Calculated properties

Within B2GP-PLYP-D3(BJ)//ωB97X-D3(BJ), the gas-phase dissociation SCl2 → SCl + Cl (remark: not checked against measurements) is found to have a bond dissociation energy at 0 K of 2.47 eV.
Within DD-PBE0 on HSE06 geometries, N on O's site next to N on O's site in monoclinic HfO2 (space group P21/c) (charge +3, spin 1/2, on the O site with 3 Hf at a mean 2.08 Å and the O site with 3 Hf at a mean 2.08 Å, about C1 symmetry) is found to have a total spin population on the Hf atoms of 0.10 electrons, a total spin population on the N atoms of 0.79 electrons and a total spin population on the O atoms of 0.11 electrons.
the gas-phase dissociative ionization e⁻ + SiF(OEt) → SiF⁺ + OEt + 2 e⁻ was studied in CCSD(T)//ωB97X-D3(BJ) (remark: not checked against measurements; a structure keeps a stray imaginary mode), where its 0 K thermochemical limit for the reaction equals 12.37 eV.
dissociative attachment of a free electron to an isolated IBr molecule producing I and Br⁻ was studied in ωB97M-V//ωB97X-D3(BJ) (remark: not checked against measurements), where its 0 K thermochemical limit for the reaction equals -1.63 eV.